Calculations on a neutral Ca vacancy defect (v_Ca) in Ca₂BaP₂ (space group P3̄m1) (45-atom cell) with PBEsol+D3(BJ) yield a net spin magnetic moment per cell of 1.992 Bohr magnetons and a maximum local spin moment of 0.358 Bohr magnetons.
Calculations on the (001) surface of Au5Zn2Ga2 (space group C2/m) (10.5 Å film) with DFT-PBEsol (remark: doubtful) yield a density of states within about 0.2 eV of the Fermi energy of 0.266 states/eV per atom.
Calculations on the (100) surface of CsCaBr3 (space group Cmcm) (8.6 Å film) with BLYP yield an E_surf of 0.24 J/m².
Calculations on Zr substituting for Ta in Hf2TaMoSi2 (space group Pmc21) (1 in 4) with PET-MAD-S 1.6 (machine-learned potential) yield a substitution energy E_sub of 0.26 eV.
With DFT-r2SCAN, we obtain for a (100) slab of Ta₅Ti (space group P2₁/m) (10.7 Å film) a workfunction of 3.90 eV.
With DFT-HSE06, we obtain for a (110) slab of AgNi₂Si (about 8 Å thick (on the ordered crystal's own axes), with Au for the outermost Ag) a density of states within about 0.2 eV of the Fermi energy of 0.309 states/eV per atom.
With PET-OMAD-S (machine-learned potential), we obtain for Sc on the Zr site (Sc_Zr) (13-fold site) in In₂CoZr₆ (space group P6̄2m) (1 in 18) a substitution energy E_sub of -0.13 eV.
With DFT-PBEsol, we obtain for PdRb₂F₃Cl (space group Amm2) an arithmetic mean of the Voigt and Reuss shear moduli of 10.18 GPa, a Young's modulus E in the Hill approximation of 25.82 GPa, a Voigt-Reuss-Hill Poisson ratio ν_VRH of 0.267, an aggregate compressional wave velocity V_P of 2.852 km s⁻¹ and a v_t (polycrystal) of 1.607 km s⁻¹.
With PET-MAD-S 1.6 (machine-learned potential), we obtain for HfSr₂S₄ (space group Pbam) a volume of 25.0 Å³ per atom.
With r²SCAN+SOC, we obtain for a Sc substitutional (Sc_Au) in face-centered cubic Au (1 in 27) a substitution energy E_sub of -2.41 eV.
With r²SCAN+D4, we obtain for Ca3Cd4 (space group Immm) a density of states within about 0.4 eV of the Fermi energy of 0.609 states/eV per atom.
Calculations on a neutral Ga vacancy defect (v_Ga) (site 3 of 3) in Ga₃MgCa₄ (space group P4/mmm) (32-atom cell, from the pure elements) with DFT (LDA) (remark: doubtful: it includes the strain energy of another functional's geometry) yield a formation energy of 1.18 eV.
With DFT-PBEsol, we obtain for a (010) slab of Tl₂MgCl₄ (space group C2/m) (9.5 Å film) a theoretical minimum direct energy gap of 3.429 eV.
Calculations on a (110) slab of Al₄Cu₃Co (space group P4/mmm) (6.2 Å film) with DFT-HSE06 yield a density of states within about 0.2 eV of the Fermi energy of 0.216 states/eV per atom, a spin polarization P close to the Fermi level of 0.55 % and a maximum local spin moment of 1.658 Bohr magnetons.
With HISS, we obtain for Ga₇CdMg (space group Imm2) a volume of 18.7 Å³ per atom.
With DFT (LDA), we obtain for a nanosheet of V₂MgO₂F₈ (space group C2/m) (1 layer) an EA of 6.58 eV.